Computed values

monoclinic WO3 in P21/c, temperature: 300
functional: r2SCAN+U
lattice thermal conductivity along the c axis at 300 K (BTE, r2SCAN+U): 5.43 W/(m K)

SnGa2KP3 in P3m1, temperature: 300
functional: Boltzmann equation in PET-MAD, on a structure that the potential relaxed and DFT didn't
off-diagonal fraction κ_OD/κ_L at 300 K (phonon Boltzmann transport, MLFF): 0.52 %
τ_4ph⁻¹/τ_tot⁻¹ for heat-carrying phonons at T = 300 K (machine-learned potential, Boltzmann equation): 10.2 %
mean free path above which phonons carry half of the heat at 300 K (Boltzmann transport, machine-learned potential): 48.8 nm
aa component of the lattice thermal conductivity tensor at 300 K (phonon Boltzmann equation, ML interatomic potential): 13.19 W/(m K)
κ_ph,b (300 K, MLIP + BTE): 13.19 W/(m K)
c-axis lattice thermal conductivity at 300 K from the Boltzmann transport equation with a machine-learned potential: 3.15 W/(m K)

B2PN in I-42d, (211) surface
functional: r2SCAN
remark: may be polar
surface formation energy: 1.7 J/m2

In4GeP4F24Cl2 in C2, gap: G0W0
functional: the Bethe-Salpeter equation (on r2SCAN's bands)
BSE-calculated electron–hole binding energy of the lowest-lying spin-singlet exciton: 2.172 eV
energy of the first bright exciton relative to the lowest singlet exciton: 550 meV
energy of the first non-dark singlet exciton relative to the lowest singlet: 0.000 meV
total oscillator strength density of the lowest-lying bright exciton: 0.14 per nm³
oscillator strength of the first bright exciton along its strongest polarization direction: 0.4 per nm³
ΔE_ST: 1154.3 meV